DFT results

Task: estimate the DFT-r2SCAN result for TaNbC2 [P4/mmm].
Answer: average DOS within approximately ±0.2 eV of the Fermi level 0.322 states/eV per atom, average v$_F$ 9.058 10⁵ m/s, isotropic shear modulus μ (Hill approximation) 225.8 GPa, isotropic Young's modulus in the Voigt–Reuss–Hill (VRH) scheme 550.3 GPa, single-crystal elastic constant C11 615.4 GPa and single-crystal elastic constant C12 223.4 GPa

Task: estimate the DFT-PBEsol result for AlLi [P$\bar{6}$m2, No. 187] (in the AlZn lattice) (remark: without LO-TO splitting).
Answer: top zone-centre optical mode 420 cm-1

Q: What does PW91 give for HfGeO$_4$ (hafnium germanate) [P$\bar{4}$m2, No. 115]?
A: The average electron effective mass is 0.23 m0.

Q: What does SCAN give for HfTa$_2$NbN$_4$ [P3m1, No. 156] (remark: doubtful: it includes the strain energy of another functional's geometry)?
A: The formation enthalpy is -1.00 eV/atom.

As measured, SiO2 (amorphous) has an electron mass of 0.5 m_e (film, tunnelling effective mass, thermally grown thin oxide, Fowler-Nordheim tunnelling).
Q: What does DFT-PBEsol give for SiO$_2$ (silica) [I$\bar{4}$m2, No. 119] (biaxially strained by +0.75% in the (100) plane)?
A: The average electron effective mass is 0.63 m0.

Q: What does DFT-PBE give for pyrite-type MgTe2 [Pa-3] (+0.75% biaxial strain in the (111) plane)?
A: The strain energy is 0.778 meV atom⁻¹ and the direction-averaged in-plane stress σ$_{ip}$ (positive for tension) is 0.560 GPa.

Q: What does mBJ give for CdMnTe$_2$ [Cm, No. 8] (biaxially strained by +0.75% in the (001) plane)?
A: The magnetic moment is 0.00 μB/atom.

Q: What does WC give for SnSi2O6 [C2] (+0.75% biaxial strain in the (001) plane)?
A: The calculated smallest direct gap is 3.529 eV.

Q: What does DFT-r2SCAN give for CaGa$_2$PbO$_6$ [R$\bar{3}$, No. 148] (under 3 GPa pressure)?
A: The average electron effective mass is 0.40 m0.

Q: What does BLYP give for Al$_5$YN$_6$ [P4/mmm, No. 123]?
A: The hole conductivity effective mass (directional harmonic mean) is 0.267 m0.

Q: What does DFT-r2SCAN give for KLaZrTiO6 [I-4] (+1.5% biaxial strain in the (001) plane)?
A: The unit-cell edge length a is 5.706 Å, the lattice constant c is 8.069 Å, the density is 5.221 g/cm3, the ⟨d$_{NN}$⟩ is 2.116 Å, the shortest O–X distance (X in the first shell) is 1.957 Å and the longest center-to-vertex distance in the O coordination polyhedron is 2.114 Å.

Task: estimate the DFT-PBEsol result for Al4AsN3 [P-43m].
Answer: density 3.579 g/cm3, ⟨d$_{NN}$⟩ 2.011 Å, unit-cell edge length a 4.708 Å and average distance from the N site to its 4 nearest neighbors 1.976 Å

Q: What does DFT-r2SCAN give for Cd$_2$Fe$_2$Ta$_2$O$_9$ [P$\bar{3}$c1, No. 165]?
A: The largest local magnetic moment (spin contribution) is 3.690 Bohr magnetons.

Q: What does LAK give for BaNi$_2$GaSi [I4mm, No. 107]?
A: The average DOS within approximately ±0.2 eV of the Fermi level is 0.479 states/eV per atom.

Q: What does DFT (LDA) give for GeSiN$_2$O [Cc, No. 9] (biaxially strained by -3% in the (010) plane) (remark: doubtful)?
A: The hole conductivity effective mass (directional harmonic mean) is 2.162 m0.

Q: What does PET-OMat-S (machine-learned potential) give for ordered Ga$_{0.25}$Al$_{0.75}$As$_{0.75}$Sb$_{0.25}$ [Ima2, No. 46]?
A: The formation enthalpy is -0.34 eV/atom.